Simulation summary

TiAu3 (space group I4/mmm) by r²SCAN+SOC => calculated energy gap 0.00 eV
BiAsTe (space group C2/m), at 1 GPa by r²SCAN+D4 => average volume per atom 30.9 Å³/atom
CsRbP2F8 (space group C2), on the lattice of CsRbAs2F8 by PBEsol (remark: without LO-TO splitting) => highest phonon wavenumber at q = 0 (without LO–TO splitting) 778 cm^-1
CaS2 (space group I4/mcm) by PBEsol => mean long-wavelength refractive index 2.564
SrCuCrAs2 (space group F222) by HSE06 => calculated energy gap 0.00 eV
LaZnGa3 (space group I-4m2) by PBEsol => average DOS within approximately ±0.2 eV of the Fermi level 0.267 states/eV per atom, Voigt–Reuss–Hill shear modulus 29.30 GPa, VRH-averaged elastic modulus E 78.29 GPa, elastic constant C11 125.7 GPa, elastic constant C12 44.45 GPa, elastic constant C13 62.03 GPa
EuScZn4 (space group Pmmm) by HSE06 => net magnetization 1.21 μ_B/atom
Ga4Te5S (space group Cm) by DD-r²SCANH+SOC => calculated energy gap 1.66 eV
Lu2FeZnO6 (space group R-3) by PBEsol+SOC => average DOS within approximately ±0.2 eV of the Fermi level 0.539 states/eV per atom, maximum spin magnetic moment on a single atom 1.700 Bohr magnetons, maximum absolute site-resolved orbital moment m_orb 0.067 Bohr magnetons
Ba3Hf2PbO9 (space group P-3m1) by HSE06 => average volume per atom 14.8 Å³/atom
Rh3Zn (space group Pm-3m) by r2SCAN => electrical resistivity at 300 K 19.5 μΩ cm
AgInTe2 (space group R-3m), on the lattice of AgBiTe2 by LDA (VWN) (remark: doubtful) => average DOS within approximately ±0.2 eV of the Fermi level 0.571 states/eV per atom
YCuOTe (space group P4/nmm) by HSE06 => calculated minimum vertical band gap 2.717 eV, Voigt–Reuss–Hill shear modulus 36.35 GPa, VRH-averaged elastic modulus E 94.55 GPa, elastic constant C11 165.3 GPa, elastic constant C12 43.99 GPa, elastic constant C13 49.19 GPa
SnSiO4 (space group I-4), -3.6% axial strain in the [100] direction by HSE06 => average volume per atom 17.9 Å³/atom
In2Ga2S2TeSe (space group Pm) by HSE06 (remark: doubtful: it includes the strain energy of another functional's geometry) => InGaSSe–InGaSTe mixing energy (Pmn21 endmembers as reference) 7.629 meV per atom
VMnAl2 (space group F-43m) by PET-OMat-S (machine-learned potential) => lowest zone-centre optic mode frequency (negative when imaginary) 193.6 cm^-1
InAl4Sb3As2 (space group R3m) by SevenNet-0 (machine-learned potential) => bulk modulus B 50 GPa
PdPtSb2 (space group P-3m1) by AM05 (remark: doubtful) => avg. Fermi velocity vF 7.299 10⁵ m/s
SnSi2 (space group Imma), -0.75% biaxial strain in the (001) plane by LDA => average DOS within approximately ±0.2 eV of the Fermi level 0.127 states/eV per atom
Cs2CaCl2I2 (space group I4/mmm) by HSE06 => calculated energy gap 5.41 eV
MgPd2Ag (space group Fm-3m) by HSE06 => average DOS within approximately ±0.2 eV of the Fermi level 0.145 states/eV per atom
Zn2HfO4 (space group Imma) by HSE06 => enthalpy of formation -2.35 eV/atom
AlGa2PBi2 (space group I-4m2) by r2SCAN => mass density 6.139 g/cm³, average distance from each atom to its closest neighbor 2.588 Å, cell length a 4.265 Å, length of lattice vector c 18.30 Å, average distance from the Bi site to its 4 nearest neighbors 2.701 Å
B19 TiAu (space group Pmma), +1.5% biaxial strain in the (001) plane, other dimensions held by r2SCAN => net magnetization 0.60 μ_B/atom